Simulation summary

Formula	Theory	Remark	Result
single Cu atom adsorbed on Si(111) with a monolayer of Cl (one atop each top-layer Si atom)	transition-state theory on rev-vdW-DF2 with r2SCAN+rVV10's prefactor	the same calculation in r2SCAN+rVV10 missed its lab check on barriers	rate per path of hopping in the easiest direction (25 °C) 2.6e+10 s⁻¹; rate per path of hopping in the easiest direction (100 °C) 6e+10 s⁻¹
single Ru atom adsorbed on a pseudomorphic Nb bilayer on Mo(110)	transition-state theory on RPBE with r2SCAN+rVV10's prefactor	not checked against measurements; the added element's arrangement is assumed	rate per path of hopping in the easiest direction (25 °C) 160000 s⁻¹; rate per path of hopping in the easiest direction (100 °C) 4.1e+06 s⁻¹; rate per path of hopping in the easiest direction (250 °C) 1.6e+08 s⁻¹; rate per path of hopping in the easiest direction (400 °C) 1.2e+09 s⁻¹
single Mo atom adsorbed on a pseudomorphic Ru bilayer on Rh(111)	transition-state theory on PBEsol	not checked against measurements; the added element's arrangement is assumed	rate per path of hopping in the easiest direction (25 °C) 170 s⁻¹; rate per path of hopping in the easiest direction (100 °C) 20000 s⁻¹; rate per path of hopping in the easiest direction (250 °C) 4.4e+06 s⁻¹; rate per path of hopping in the easiest direction (400 °C) 8.8e+07 s⁻¹
a single Cu adatom on one layer of pseudomorphic Mo on W(110)	transition-state theory on RPBE with r2SCAN+rVV10's prefactor	not checked against measurements; the added element's arrangement is assumed	rate per path of hopping in the easiest direction (25 °C) 4.2e+08 s⁻¹; rate per path of hopping in the easiest direction (100 °C) 2e+09 s⁻¹; rate per path of hopping in the easiest direction (250 °C) 1.1e+10 s⁻¹; rate per path of hopping in the easiest direction (400 °C) 3e+10 s⁻¹
isolated Cu adatom on Cu(111) with 0.25 ML of Pt substituted into the surface layer	transition-state theory on PBEsol with r2SCAN+rVV10's prefactor	not checked against measurements; the added element's arrangement is assumed	rate per path of hopping in the easiest direction (25 °C) 2.9e+10 s⁻¹; rate per path of hopping in the easiest direction (100 °C) 7e+10 s⁻¹
single Co adatom on Ta(110) with 0.25 ML Sn substituted into the top layer	transition-state theory on RPBE with r2SCAN+rVV10's prefactor	not checked against measurements; functionals disagree on its spin; the added element's arrangement is assumed	rate per path of hopping in the easiest direction (25 °C) 1.1e-08 s⁻¹; rate per path of hopping in the easiest direction (100 °C) 0.00014 s⁻¹; rate per path of hopping in the easiest direction (250 °C) 6.6 s⁻¹; rate per path of hopping in the easiest direction (400 °C) 2600 s⁻¹
single Cu adatom on Ru(0001) with 0.25 ML Ni substituted into the top layer	transition-state theory on RPBE with r2SCAN+rVV10's prefactor	not checked against measurements; the added element's arrangement is assumed; only a scale, as the barrier is under 3 kT	rate per path of hopping in the easiest direction (100 °C) 1.1e+11 s⁻¹; rate per path of hopping in the easiest direction (250 °C) 2.5e+11 s⁻¹; rate per path of hopping in the easiest direction (400 °C) 4e+11 s⁻¹
isolated Ir adatom on Ir(111) with 0.25 ML of Au substituted into the surface layer	transition-state theory on r2SCAN+rVV10	not checked against measurements; the added element's arrangement is assumed	rate per path of hopping in the easiest direction (25 °C) 5.5e-12 s⁻¹; rate per path of hopping in the easiest direction (100 °C) 3.2e-07 s⁻¹; rate per path of hopping in the easiest direction (250 °C) 0.085 s⁻¹; rate per path of hopping in the easiest direction (400 °C) 87 s⁻¹
single H atom adsorbed on the pristine β-Si3N4(0001) surface	transition-state theory on r2SCAN+rVV10	this method missed its lab check on barriers; the surface is metastable, as it has a lower form	rate per path of hopping in the easiest direction (25 °C) 1.2e-23 s⁻¹; rate per path of hopping in the easiest direction (100 °C) 2.2e-16 s⁻¹; rate per path of hopping in the easiest direction (250 °C) 4.3e-08 s⁻¹; rate per path of hopping in the easiest direction (400 °C) 0.0018 s⁻¹
tantalum adatom on titanium (0001)	transition-state theory on r2SCAN+rVV10 with PBEsol's prefactor	this method missed its lab check on barriers; the saddle is unconfirmed; only a scale, as the barrier is under 3 kT	rate per path of hopping in the easiest direction (25 °C) 5.1e+11 s⁻¹; rate per path of hopping in the easiest direction (100 °C) 6.1e+11 s⁻¹; rate per path of hopping in the easiest direction (250 °C) 7.6e+11 s⁻¹; rate per path of hopping in the easiest direction (400 °C) 8.5e+11 s⁻¹
iridium adatom on silver (111)	transition-state theory on r2SCAN+rVV10	this method missed its lab check on barriers; only a scale, as the barrier is under 3 kT	rate per path of hopping in the easiest direction (25 °C) 4.1e+11 s⁻¹; rate per path of hopping in the easiest direction (100 °C) 5.3e+11 s⁻¹; rate per path of hopping in the easiest direction (250 °C) 7.3e+11 s⁻¹; rate per path of hopping in the easiest direction (400 °C) 8.7e+11 s⁻¹
a single Ge adatom on monolayer MoS2	transition-state theory on HSE06//r2SCAN+rVV10 with r2SCAN+rVV10's prefactor	the same calculation in r2SCAN+rVV10 missed its lab check on barriers; functionals disagree on its spin	rate per path of hopping in the easiest direction (25 °C) 9.1e+07 s⁻¹; rate per path of hopping in the easiest direction (100 °C) 5.4e+08 s⁻¹; rate per path of hopping in the easiest direction (250 °C) 4.1e+09 s⁻¹; rate per path of hopping in the easiest direction (400 °C) 1.3e+10 s⁻¹
a single Ru adatom on Co(0001) with Au in a quarter of its top layer	transition-state theory on RPBE	not checked against measurements; the added element's arrangement is assumed	rate per path of hopping in the easiest direction (25 °C) 0.0033 s⁻¹; rate per path of hopping in the easiest direction (100 °C) 3.2 s⁻¹; rate per path of hopping in the easiest direction (250 °C) 8400 s⁻¹; rate per path of hopping in the easiest direction (400 °C) 660000 s⁻¹
F monomer on bare AlN(10-10)	transition-state theory on rev-vdW-DF2 with r2SCAN+rVV10's prefactor	the same calculation in r2SCAN+rVV10 missed its lab check on barriers; the prefactor is assumed, and may be tenfold off	rate per path of hopping in the easiest direction (25 °C) 1.1e+07 s⁻¹; rate per path of hopping in the easiest direction (100 °C) 2.1e+08 s⁻¹; rate per path of hopping in the easiest direction (250 °C) 6.1e+09 s⁻¹; rate per path of hopping in the easiest direction (400 °C) 4e+10 s⁻¹
Rh monomer on bare TiN(100)	transition-state theory on rev-vdW-DF2 with r2SCAN+rVV10's prefactor	the same calculation in r2SCAN+rVV10 missed its lab check on barriers; the program warned about an electronic state	rate per path of hopping in the easiest direction (25 °C) 56000 s⁻¹; rate per path of hopping in the easiest direction (100 °C) 1.5e+06 s⁻¹; rate per path of hopping in the easiest direction (250 °C) 6e+07 s⁻¹; rate per path of hopping in the easiest direction (400 °C) 4.7e+08 s⁻¹